{"formula": "W on In's site near the interface of amorphous HfO2 on amorphous In3GaZn2O8", "case": "0.7 Å into the amorphous In3GaZn2O8 from interface 2, at a site bonded to 6 O", "xc": "TASK", "remark": "one site in one model; shallow levels aren't counted; includes a wider rearrangement of the stack", "stable charge across the gap of amorphous In3GaZn2O8 [e]": 3}
{"formula": "In on Al's site near the interface of amorphous Al2O3 on amorphous In3GaZn2O8", "case": "1.0 Å into the amorphous Al2O3 from interface 2, at a site bonded to 5 O", "xc": "HISS", "remark": "one site in one model; shallow levels aren't counted", "stable charge across the gap of amorphous In3GaZn2O8 [e]": 0.00}